First-principles data

formula	symmetry	case	theory	result	experiment
AsCHf$_2$	P6$_3$/mmc	-	r²SCAN	density 11.64 g/cc; formation energy with respect to competing phases 20 meV per atom; cohesive energy (E$_{coh}$) 6.90 eV atom⁻¹; DOS at the Fermi level 0.46 per eV per atom	-
Ba$_5$I$_4$Si	I4/m	(231)-oriented surface	r²SCAN	surface energy per unit area 0.33 J/m^2	-
iron monoboride	Cmcm	-	r²SCAN	E$_f$ -0.27 eV atom⁻¹	FeB (orthorhombic, Pnma): formation enthalpy = -71.2 kJ/mol
Li$_5$S$_4$Y	C2/m	-	r2SCAN+rVV10	E$_f$ -1.75 eV atom⁻¹	-
MgTe$_4$Zn$_3$	P-43m	-	r2SCAN+rVV10	E$_f$ -0.64 eV atom⁻¹	-
distorted infinite-layer CaFeO$_2$	-	(102)-oriented surface	r²SCAN	surface energy per unit area 1.04 J/m^2	-
ORhZr$_3$	Cmcm	(010)-oriented surface	r2SCAN+rVV10	electron work function 3.69 eV	-
Al$_2$Mg$_2$S$_5$	P-3m1	-	HSE06	minimum vertical separation between the two lowest conduction bands near the CBM (HSE06, up to 5 eV) 0.01 eV	-
Ga$_3$GeRhY	Cmcm	(111)-oriented surface	r²SCAN	electron work function 3.86 eV	-
AgInTe$_3$Zn	I-42d	(001)-oriented surface	r2SCAN+rVV10	surface energy per unit area 0.46 J/m^2	-
magnesium metavanadate	C2/c	-	r2SCAN+U, of the electrons alone, at long wavelengths	birefringence δ 0.255; refractive index (RI) 1.912	-
As$_3$Pb	C2/m	-	Meep, on r2SCAN	dense L/S contrast of the mask 92.1 %; reticle-induced offset in best focus between two pitches 14.5 nm	-
chalcopyrite-type LiN$_2$P	-	-	r2SCANh, of the electrons alone, at long wavelengths	birefringence δ 0.042; refractive index (RI) 1.972	-
Al$_7$InN$_8$	Cm	(010)-oriented surface	r²SCAN	surface energy per unit area 2.97 J/m^2	-
CuSb$_3$Ti$_2$	P-4m2	-	PBEsol	elastic shear modulus 58 GPa; elastic modulus (E) 146 GPa	-
alpha-manganese arsenide	P6$_3$/mmc	(10-10)-oriented surface	r²SCAN	electron work function 4.86 eV	-